DFT results

Compound; Space group; System; Functional; Result
InGeO3; #162; (10-10)-oriented surface, film thickness 13.9 Å; HSE; "⟨d_NN⟩ 1.849 angstrom; geometric slab thickness excluding atomic radii 12.19 angstrom; smallest interatomic separation 1.775 angstrom"
FeBiO4; I41md; (110) surface, 9.7 Å film; r²SCAN; "⟨d_NN⟩ 1.863 angstrom; geometric slab thickness excluding atomic radii 8.885 angstrom; smallest interatomic separation 1.711 angstrom"
Ba2AuO2Br; R-3m; (11-20) surface, 8.6 Å film; HSE; "⟨d_NN⟩ 2.361 angstrom; geometric slab thickness excluding atomic radii 6.734 angstrom; smallest interatomic separation 1.987 angstrom"
CdSn3Te4; #123; (110)-oriented surface, film thickness 12.4 Å; r²SCAN; "⟨d_NN⟩ 2.956 angstrom; geometric slab thickness excluding atomic radii 9.577 angstrom; smallest interatomic separation 2.909 angstrom"
KTlCl4; I41/a; (001) surface, 11.3 Å film; HSE; "⟨d_NN⟩ 2.570 angstrom; geometric slab thickness excluding atomic radii 10.58 angstrom; smallest interatomic separation 2.428 angstrom"
BaMgCu2; P63/mmc; (11-20) surface, 9.0 Å film; r²SCAN; "⟨d_NN⟩ 2.664 angstrom; geometric slab thickness excluding atomic radii 7.176 angstrom; smallest interatomic separation 2.450 angstrom"
ZrWGe; #62; (100)-oriented surface, film thickness 14.0 Å; r²SCAN; "⟨d_NN⟩ 2.622 angstrom; geometric slab thickness excluding atomic radii 12.94 angstrom; smallest interatomic separation 2.464 angstrom"
TiPdCuIn; F-43m; (110) surface, 11.1 Å film; r²SCAN; "⟨d_NN⟩ 2.673 angstrom; geometric slab thickness excluding atomic radii 9.196 angstrom; smallest interatomic separation 2.624 angstrom"
ScAuAgGa; -; (110) surface slab, approximately 9 Å thick, with Cu on the outermost Ag sites; GGA-PBEsol; "⟨d_NN⟩ 2.605 angstrom; vertical height h between the lowest and highest atoms 7.799 angstrom; distance from a substituted site to the nearest host atom in the film 2.489 angstrom"
K2VBr6; C2/m; (110) surface, 11.7 Å film; HSE; "⟨d_NN⟩ 2.665 angstrom; geometric slab thickness excluding atomic radii 9.110 angstrom; smallest interatomic separation 2.405 angstrom"
HfTa3WC5; #107; (110)-oriented surface, film thickness 6.7 Å; r²SCAN; "⟨d_NN⟩ 2.153 angstrom; geometric slab thickness excluding atomic radii 4.631 angstrom; smallest interatomic separation 1.997 angstrom"
CdHfF6; -; (001) surface slab, approximately 8 Å thick, with Cl on the outermost F sites; GGA-PBEsol; "⟨d_NN⟩ 2.085 angstrom; vertical height h between the lowest and highest atoms 9.331 angstrom; distance from a substituted site to the nearest host atom in the film 2.345 angstrom"